formula	case	theory	remark	result
amorphous InGaZnO4 with a low mass density of 5.24 g cm⁻³	In atom (bonded to 5 O at 2.05 to 2.19 Å), quenched structure 4, no defects	r²SCAN with semicore states	such values missed their lab check, which had only other elements; a learned potential made the glass	quadrupole coupling constant C_Q of ¹¹⁵In 183 MHz
amorphous In-Ga-Zn oxide (In:Ga:Zn = 10:1:1)	In atom (bonded to 6 O; 3.53 Å from the defect) at interstitial H (charge -1; as a hydroxyl; nearest metals In at 2.5 Å, In at 2.8 Å, In at 2.8 Å, Ga at 2.8 Å and Zn at 2.9 Å)	r2SCAN meta-GGA	such values missed their lab check, which had only other elements; a learned potential made the glass; it may ionize in a larger cell; metals trap two of the electrons, and in HSE06 such forms are almost never as stable as charge +1; includes a lasting rearrangement of the glass	quadrupole coupling constant C_Q of ¹¹⁵In -105 MHz; EFG tensor asymmetry 0.46
amorphous In-Zn oxide (In:Zn = 1:2)	In atom (bonded to 6 O; 2.64 Å from the defect) at interstitial H (charge +1; as a hydroxyl; nearest metals Zn at 2.5 Å, Zn at 2.6 Å, In at 2.6 Å, In at 2.6 Å and Zn at 2.8 Å)	r2SCAN meta-GGA	such values missed their lab check, which had only other elements; a learned potential made the glass	quadrupole coupling constant C_Q of ¹¹⁵In -86 MHz; EFG tensor asymmetry 0.57
a-InGaZnO (In:Ga:Zn = 4:1:1)	In atom (bonded to 5 O and 1 H; to 6 O without the defect; 1.84 Å from the defect) at an O vacancy holding one H (charge -1; as H on metal; the missing O was bonded to 1 In and 2 Ga; nearest metals Zn at 1.7 Å, In at 1.8 Å, In at 2.3 Å, In at 2.4 Å and Ga at 3.5 Å)	r2SCAN meta-GGA	such values missed their lab check, which had only other elements; a learned potential made the glass; metals trap two of the electrons, and in HSE06 such forms are almost never as stable as charge +1	quadrupole coupling constant C_Q of ¹¹⁵In -57 MHz; EFG tensor asymmetry 0.74
amorphous In-Ga-Zn oxide (In:Ga:Zn = 2:2:1)	In atom (bonded to 5 O at 2.02 to 2.30 Å), defect-free, quenched sample 3	HSE06 on r²SCAN geometries	such values missed their lab check, which had only other elements; a learned potential made the glass	quadrupole coupling constant C_Q of ¹¹⁵In -259 MHz
amorphous In-Ga-Zn oxide (In:Ga:Zn = 2:1:1)	In atom (bonded to 6 O at 2.06 to 2.21 Å), defect-free, quenched sample 4	r2SCAN meta-GGA	such values missed their lab check, which had only other elements; a learned potential made the glass	quadrupole coupling constant C_Q of ¹¹⁵In -153 MHz; EFG tensor asymmetry 0.48
a-InGaZnO (In:Ga:Zn = 2:1:2)	In atom (bonded to 6 O at 2.01 to 2.48 Å), quenched structure 4, no defects	r²SCAN with semicore states	such values missed their lab check, which had only other elements; a learned potential made the glass	quadrupole coupling constant C_Q of ¹¹⁵In -389 MHz
amorphous In-Ga-Zn oxide (In:Ga:Zn = 4:2:3)	In atom (bonded to 5 O at 2.09 to 2.19 Å), defect-free, quenched sample 3	HSE06 on r²SCAN geometries	such values missed their lab check, which had only other elements; a learned potential made the glass	quadrupole coupling constant C_Q of ¹¹⁵In 128 MHz
a-InGaZnO (In:Ga:Zn = 3:1:2)	In atom (bonded to 6 O at 2.08 to 2.29 Å), quenched structure 4, no defects	r²SCAN with semicore states	such values missed their lab check, which had only other elements; a learned potential made the glass	quadrupole coupling constant C_Q of ¹¹⁵In 199 MHz
amorphous oxide of In and Ga in the atomic ratio 2:1	In atom (bonded to 5 O; 2.11 Å from the defect) at an O vacancy (charge +2; the missing O was bonded to 3 In and 1 Ga; nearest metals In at 2.1 Å, Ga at 2.1 Å, In at 2.4 Å, In at 2.7 Å and Ga at 3.1 Å)	r2SCAN meta-GGA	such values missed their lab check, which had only other elements; a learned potential made the glass	quadrupole coupling constant C_Q of ¹¹⁵In 342 MHz; EFG tensor asymmetry 0.41
a-InGaZnO (In:Ga:Zn = 3:1:1)	In atom (neighbours O at 2.09, 2.14, 2.20 and 2.24 Å; H at 1.82 Å; nearest metal Ga at 3.17 Å; 1.82 Å from the defect) at an O vacancy holding two H (charge +2; as one H on metal and a hydroxyl; the missing O was bonded to 3 In; nearest metals In at 1.8 Å, In at 2.5 Å, In at 2.7 Å, Zn at 3.3 Å and In at 3.5 Å)	LAK on r²SCAN geometries	such values missed their lab check, which had only other elements; a learned potential made the glass; the sign means little, as η is near 1	quadrupole coupling constant C_Q of ¹¹⁵In -135 MHz; EFG tensor asymmetry 0.97
amorphous In-Ga oxide (In:Ga = 3:1)	In atom (bonded to 6 O; 3.98 Å from the defect) at an O vacancy holding one H (charge +1; as H on metal; the missing O was bonded to 2 In and 2 Ga; nearest metals Ga at 2.0 Å, In at 2.1 Å, Ga at 2.3 Å, In at 2.7 Å and Ga at 3.3 Å)	HSE06 on r²SCAN geometries	such values missed their lab check, which had only other elements; a learned potential made the glass	quadrupole coupling constant C_Q of ¹¹⁵In 167 MHz
amorphous oxide of In and Zn in the atomic ratio 2:1	In atom (bonded to 4 O; 3.34 Å from the defect) at an O vacancy (charge 0; the missing O was bonded to 3 In; nearest metals In at 1.4 Å, In at 2.1 Å, In at 2.4 Å, In at 3.3 Å and In at 3.3 Å)	HSE06 on r²SCAN geometries	such values missed their lab check, which had only other elements; a learned potential made the glass	quadrupole coupling constant C_Q of ¹¹⁵In -254 MHz
a-InGaZnO (In:Ga:Zn = 3:2:1)	In atom (bonded to 5 O; 3.89 Å from the defect) at an O vacancy holding one H (charge -1; as H on metal; the missing O was bonded to 2 In and 2 Ga; nearest metals Ga at 2.0 Å, In at 2.1 Å, In at 2.2 Å, Ga at 2.2 Å and In at 3.5 Å)	r2SCAN meta-GGA	such values missed their lab check, which had only other elements; a learned potential made the glass; metals trap two of the electrons, and in HSE06 such forms are almost never as stable as charge +1	quadrupole coupling constant C_Q of ¹¹⁵In 292 MHz; EFG tensor asymmetry 0.13
a-InGaZnO (In:Ga:Zn = 1:1:4)	In atom (bonded to 6 O; 3.97 Å from the defect) at interstitial H (charge -1; as a hydroxyl; nearest metals Ga at 2.5 Å, Zn at 2.7 Å, In at 2.8 Å, Ga at 3.4 Å and Zn at 3.6 Å)	HSE06 on r²SCAN geometries	such values missed their lab check, which had only other elements; a learned potential made the glass; metals trap two of the electrons, and in HSE06 such forms are almost never as stable as charge +1; includes a lasting rearrangement of the glass	quadrupole coupling constant C_Q of ¹¹⁵In 70 MHz
amorphous In-Ga-Zn oxide (In:Ga:Zn = 1:2:1)	In atom (bonded to 6 O; 3.59 Å from the defect) at interstitial H (charge -1; as a hydroxyl; nearest metals Ga at 2.5 Å, Ga at 2.6 Å, Ga at 2.6 Å, In at 2.7 Å and Ga at 3.4 Å)	HSE06 on r²SCAN geometries	such values missed their lab check, which had only other elements; a learned potential made the glass; metals trap two of the electrons, and in HSE06 such forms are almost never as stable as charge +1; includes a lasting rearrangement of the glass	quadrupole coupling constant C_Q of ¹¹⁵In 190 MHz